Simulation summary

Compound; Space group; Case; Method; Remark; Result
V2CSn MAX phase; P6_3/mmc, no. 194; (11-20) surface plane, 6.2 Å slab; HISS; -; electronic DOS in a window of about ±0.2 eV centered on the Fermi energy 0.349 states/eV per atom
CaAu10Cu2; P-1; neutral Cu-on-Au antisite (10-fold site), 26-atom cell; r2SCAN meta-GGA; -; electronic DOS in a window of about ±0.4 eV centered on the Fermi energy 0.266 states/eV per atom
FeBiLa2O6; R3, no. 146; -; DD-RSH-CAM; -; "theoretical width of the largest electronic gap close to E_F 4.507 eV; theoretical ε(lowest unoccupied) − ε(highest occupied) 4.507 eV; maximum local spin moment 4.401 Bohr magnetons"
CoFe2Ge; F-43m, no. 216; Cd replacing Ge (Cd_Ge), on 1 of 8 sublattice sites; GGA-PBEsol; -; substitutional energy 2.09 eV
SnAlMn4C2; P-6m2, no. 187; -; r2SCAN meta-GGA; not the ground state; "electronic DOS in a window of about ±0.2 eV centered on the Fermi energy 0.492 states/eV per atom; spin polarisation near the Fermi level -46.36 %; maximum local spin moment 2.704 Bohr magnetons"
V2Zr3C5; R-3m, no. 166; Hf replacing Zr (Hf_Zr) (site 2 of 2), on 1 of 12 sublattice sites; r2SCAN+SOC; doubtful: it includes the strain energy of another functional's geometry; substitutional energy -0.34 eV
In2Ba2O5; P4/mmm, no. 123; Ge replacing In (Ge_In), doped with 25% germanium; BLYP; doubtful; "total spin moment m_s of the cell 0.125 Bohr magnetons; maximum local spin moment 0.029 Bohr magnetons"
Ga2Pt4Ca3; C2/m, no. 12; (110) surface plane, 7.8 Å slab; SevenNet-l3i5 (machine-learned potential); -; surface energy per unit area 0.83 J m⁻²